Simulation summary

HgZn2In2Cl6 [#2]
functional: r2SCAN+rVV10
electric field gradient Vzz at Hg: -10.5 ×10²¹ V/m²
EFG asymmetry parameter η at the Hg site: 0.31
absolute value of the nuclear quadrupole coupling constant of mercury: 98.3 MHz
highest Hg NQR frequency: 49.9 MHz

Y2MnPt3Al4 [#115]
functional: r2SCAN
EFG asymmetry parameter η at the Mn site: 0.77

KLi4NbO5 [#2], W_Nb
functional: r2SCAN with HSE06 band edges
zero-phonon line energy E_ZPL for capture of a hole by the defect with charge 0: 4.17 eV
lattice relaxation energy for hole capture by the 0 charge state: 1.11 eV
average vibrational quantum for hole capture by a center of charge 0: 83 meV
PL band maximum ħω_max for radiative capture of a VBM hole in charge state 0: 3.06 eV
emission linewidth at 300 K for hole capture by the 0 charge state: 0.75 eV

KTl2OsBr8 [P2/m], 189Os Mössbauer spectrum
functional: r2SCAN+rVV10
Mössbauer quadrupole coupling of osmium: -13.08 mm/s
electric field gradient Vzz at Os: -18.4 ×10²¹ V/m²
EFG asymmetry parameter η at the Os site: 0.08

Ni2RhIr2 [C2/m]
functional: r2SCAN
electric field gradient Vzz at Ir: 2.93 ×10²¹ V/m²
EFG asymmetry parameter η at the Ir site: 0.91
absolute value of the nuclear quadrupole coupling constant of iridium: 57.8 MHz
highest Ir NQR frequency: 32.6 MHz

TaW [#65]
functional: r2SCAN
spectral width of the hyperbolic regime: 0.00 eV

beta-SiB3, N_Si, 8i site at (0.23, 0.25, 0.56)
functional: HSE06
remark: further charges may be stable
acceptor ionization energy (0/-1): 1.11 eV
charge-state transition level (0/-1) under the CBM: 1.07 eV

NbPdAu [#62]
functional: r2SCAN
electric field gradient Vzz at Au: -3.04 ×10²¹ V/m²
EFG asymmetry parameter η at the Au site: 0.76
absolute value of the nuclear quadrupole coupling constant of gold: 40.2 MHz
highest Au NQR frequency: 21.9 MHz

Rh4Ir2Pd [#166]
functional: r2SCAN
electric field gradient Vzz at Ir: 3.93 ×10²¹ V/m²
EFG asymmetry parameter η at the Ir site: 0.00
absolute value of the nuclear quadrupole coupling constant of iridium: 77.6 MHz
highest Ir NQR frequency: 38.8 MHz

RuIrTe6 [#2], Mössbauer signal from 193Ir nuclei
functional: r2SCAN+rVV10
Mössbauer quadrupole splitting of iridium: 0.68 mm/s
electric field gradient Vzz at Ir: 3.98 ×10²¹ V/m²
EFG asymmetry parameter η at the Ir site: 0.80

V8Mn [I4/mmm]
functional: r2SCAN + SOC
mL(Mn) with spins along the c direction: 0.008 μB
orbital magnetic moment of manganese with spins along the a axis: 0.008 μB

Hf3O3N2 [Cmcm]
functional: r2SCAN with HSE06 band edges
p-type pinning energy E_pin(p) − E_VBM: 2.28 eV
n-type Fermi-level limit below the conduction band edge: 1.96 eV